Within DFT (r2SCAN), tetragonal TiFe6Al (P4/mmm, no. 123) is found to have a mean Bader basin volume (Ti) of 9.7 Å³, a mean Bader basin volume (Fe) of 13.7 Å³ and a mean Bader basin volume (Al) of 7.2 Å³.

monoclinic LaThNi2 (P21/m, no. 11) was studied in DFT (r2SCAN), where its mean Bader basin volume (La) equals 23.9 Å³, its mean Bader basin volume (Th) equals 24.4 Å³ and its mean Bader basin volume (Ni) equals 20.3 Å³.

Within DFT (r2SCAN), rhombohedral Gd2AgAl3 (R-3m, no. 166) is found to have a mean Bader basin volume (Gd) of 19.5 Å³, a mean Bader basin volume (Ag) of 25.5 Å³ and a mean Bader basin volume (Al) of 19.6 Å³.

Within DFT (r2SCAN), Fe3Sn (Pm-3m) is found to have a mean Bader basin volume (Fe) of 12.7 Å³ and a mean Bader basin volume (Sn) of 17.9 Å³.